When a neutral indium monovacancy (next to 10 In and 2 Sn) in In5Sn [R32, #155] (Sn-rich environment, 24 atoms per supercell) is calculated with HSE06 (remark: doubtful: it includes the strain energy of another functional's geometry), the formation energy E_f is 0.28 eV. We ran r2SCAN on a neutral Zn vacancy (site 1 of 2) in MgZn3O4 [I4/mmm] (40-atom cell, from the pure elements) and found that its formation energy E_f is 4.33 eV.